Simulation summary

At the r²SCAN level, Al substituting for Si adjacent to N substituting for O in alpha-quartz silica (charge 0, C1 symmetry) shows a mean Al–O distance (defect Al to 3 O neighbours) of 1.702 Å, a N-Si bond distance at the defect site of 1.764 Å and a net integrated spin magnetization of 2 Bohr magnetons.